Computed values

## Al1 Cd1 In1 O4 [R3m]
GGA-PBE results
hole mass (harmonic mean over directions): 2.687 m_e

## Ag4Br3Cl [P-43m]
GFN1-xTB (tight binding) results
hole mass (harmonic mean over directions): 1.270 m_e
shear modulus (Hill average): 5.26 GPa
Young's modulus (Hill average): 15.07 GPa
highest zone-centre vibration of the computed cell: 194.9 cm⁻¹
energy of mixing from AgBr and AgCl in the F-43m structure: -7.057 meV/atom
Poisson's ratio (Hill average): 0.433

## Hf1 Mg1 O5 Ti1 [C2/m]
r²SCAN results
remark: doubtful
hole mass (harmonic mean over directions): 1.070 m_e

## ordered InSe₀.₇₅S₀.₂₅ [Cm], two-dimensional structure, 2L
PBE+D3(BJ) results
hole mass (harmonic mean over directions): 1.803 m_e